Calculations on CoFe₃Nd₂Si₄ (No. 21) with r²SCAN yield a G of 71 GPa and a modulus of elasticity of 174 GPa. With r²SCAN, we obtain for CrRu₂ (No. 63) a G of 130 GPa and a modulus of elasticity of 331 GPa.